Computed values

Crystal, Case, Theory, Remark, Distance from the added H to the nearest O (after relaxation) [Å], Distance from the added H to the nearest Hf (after relaxation) [Å]
shorted FeCAP made of (111)-oriented Pca21 Hf0.5Zr0.5O2 and Ru(0001) electrodes, "6 cation planes thick, ordered alloy, hcp Ru strained to fit the film, abrupt single-domain model, polarization counted from cubic fluorite, polarized from bottom to top, with one added H atom just under cation plane 6 from the bottom (by its place in the cubic fluorite), one per 45 Å², neutral cell", r2SCAN+rVV10, not checked against measurements, 0.97, 2.49